Calculated properties

Calculations on CrNbC2 (space group Pmm2) with RPA@r²SCAN yield a formation energy from the elements of -0.01 eV/atom.